DFT results

1. a shorted capacitor of polar (Pca21) Hf0.5Zr0.5O2 (001) between W(110) electrodes, 8 cation planes thick, ordered alloy, bcc W strained to fit the film, abrupt single-domain model, polarization counted from cubic fluorite, with Nb in place of the metal of the electrode's first plane at its top interface, polarized toward the top interface, at the interface that the polarization points away from: r2SCAN+rVV10 (remark: not checked against measurements) area-normalised count of contacts from film hafnium to electrode tungsten 15.1 per nm², minimum Hf(film)–W(electrode) interatomic distance d_min 2.93 Å, average Hf(film)–W(electrode) contact distance 3.51 Å